Simulation summary

With PBE, we obtain for the (10-11) facet of hexagonal GST124 (3.7-Å-thick slab) a surface energy of 0.30 J/m².

With PBE, we obtain for the (11-20) facet of CuPt-type In0.5Ga0.5As (6.3-Å-thick slab) a surface energy of 0.50 J/m².

With SevenNet-l3i5 (machine-learned potential), we obtain for the (11-20) facet of HfZrCN (R3m) (6.5-Å-thick slab) a surface energy of 2.60 J/m².

With revPBE, we obtain for the (110) facet of FeTi2S4 (C2/m) (9.5-Å-thick slab) (remark: doubtful: it includes the strain energy of another functional's geometry) a surface energy of 0.68 J/m².

Calculations on the (001) facet of HfTa2C3 (I4/mmm) (20.2-Å-thick slab) with rev-vdW-DF2 yield a surface energy of 2.12 J/m².

Calculations on the (001) facet of RbBSe3 (P21/c) (5.9-Å-thick slab) with PBE (remark: doubtful: it includes the strain energy of another functional's geometry) yield a surface energy of 0.23 J/m².

With PET-OMat-S (machine-learned potential), we obtain for the (010) facet of CdAs (Pbca) (7.8-Å-thick slab) a surface energy of 0.43 J/m².

Calculations on the (100) surface of CoCu (C2/m) (8.2 Å film) with MACE-MPA-0 (machine-learned potential) yield a surface energy of 1.57 J/m².

With PBEsol, we obtain for the (11-20) surface of RhCo (R-3m) (7.8 Å film) a surface energy of 2.62 J/m².

Calculations on the (11-20) surface of InGaNAs (R3m) (3.7 Å film) with PBE yield a surface energy of -0.05 J/m².

With PET-MAD-S 1.6 (machine-learned potential), we obtain for the (11-20) facet of YSc2AlN4 (R3m) (4.7-Å-thick slab) a surface energy of 2.50 J/m².

With PET-OMat-S+D3(BJ) (machine-learned potential), we obtain for the (11-20) facet of LiNbO3-type zinc metagermanate (R3c) (7.6-Å-thick slab) a surface energy of 1.30 J/m².

Calculations on the (11-20) facet of Hf2Zr2C3N (R-3m) (6.5-Å-thick slab) with PBEsol yield a surface energy of 3.46 J/m².

Calculations on the (100) facet of ordered In0.5Al0.5P (P-4m2) (18.0-Å-thick slab) with PET-OMat-S+D3(BJ) (machine-learned potential) yield a surface energy of 0.95 J/m².

Calculations on the (010) facet of iron tetraboride (FeB4) (Pnnm) (7.9-Å-thick slab) with WC (remark: doubtful: it includes the strain energy of another functional's geometry) yield a surface energy of 3.89 J/m².

Calculations on the (010) surface of Ti2CuAl3 (Cm) (5.8 Å film) with r²SCAN (remark: doubtful: it includes the strain energy of another functional's geometry) yield a surface energy of 1.91 J/m².

Calculations on the (100) facet of epsilon-AuSn2 (3.5-Å-thick slab) with LDA (remark: doubtful: it includes the strain energy of another functional's geometry) yield a surface energy of 0.76 J/m².

With MACE-MPA-0 (machine-learned potential), we obtain for the (100) facet of SnCO4 (I-4) (4.8-Å-thick slab) a surface energy of 0.46 J/m².

With LDA (VWN), we obtain for the (001) facet of rocksalt titanium nitride (Fm-3m) (4.2-Å-thick slab) (remark: doubtful: it includes the strain energy of another functional's geometry) a surface energy of 1.86 J/m².

Calculations on the (10-11) facet of Ag4Te3 (R-3m) (7.2-Å-thick slab) with PET-MAD-S 1.6 (machine-learned potential) yield a surface energy of 0.21 J/m².

Calculations on the (11-20) facet of Pb3S2Se (P-3m1) (6.3-Å-thick slab) with PBEsol yield a surface energy of 0.62 J/m².

Calculations on the (100) surface of InCu3O2 (P2) (4.6 Å film) with PBE yield a surface energy of 0.37 J/m².

With LDA, we obtain for the (110) facet of gallium antimonide-I (4.3-Å-thick slab) a surface energy of 0.56 J/m².

Calculations on the (110) facet of L10 AuCu (10.1-Å-thick slab) with PBEsol (remark: doubtful: it includes the strain energy of another functional's geometry) yield a surface energy of 1.46 J/m².